Simulation summary

Pa3AsN4 (Cmcm), temperature: 1600 | PET-MAD corrected by r2SCAN, by classical dynamics | average linear CTE (300–1600 K, MD with a DFT-corrected MLIP) 9.0 ×10⁻⁶ K⁻¹
BaLa2Rh (R3m) | DFT (r2SCAN) (remark: the magnetic order is undecided) | magnetic moment 0.03 μB/atom
NaY4GaS4(001) (I4/m) | DFT-PBEsol | surface formation energy 0.58 J/m^2
Ti6Pd7Al16 (I4mm) | DFT (r2SCAN) | E_f -0.66 eV/atom
NaNiVO4 (Imma) | DFT (r2SCAN) | average volume per atom 10.7 A^3/atom
La8CuTe7 (Fm-3m) | r2SCAN+rVV10 | bulk modulus B0 58 GPa
HfZr2N (Cmc2_1) | DFT (r2SCAN) | average volume per atom 17.9 A^3/atom
ordered In0.5Ga0.25Al0.25P (P222_1), Si atom occupying a P lattice site (SiP) | the study of a defect (r2SCAN+rVV10, along one configuration coordinate) | defect electron-phonon coupling strength (Huang-Rhys S) 3.4 | room-temperature linewidth of the acceptor emission band 0.20 eV
GaAlS3 (Cc) | r2SCAN+rVV10 | density 2.99 g/cc | E_compound − E_competing phases 15 meV/atom | E_coh 4.23 eV/atom
ordered InSb0.25As0.75(011) (P2_1/m) | r2SCAN+rVV10 | surface formation energy 0.59 J/m^2
HgCl2 (P42/mnm) | r2SCAN+rVV10 | CBM effective mass 0.35 m_e
Ca2MgMoO6(01-12) (R3) | DFT (r2SCAN) | surface formation energy 1.21 J/m^2